- Al2 As1 P1 (No. 160): revPBE (remark: doubtful: it includes the strain energy of another functional's geometry) total energy with respect to the P4̄m2-ordered phase 1.581 meV/atom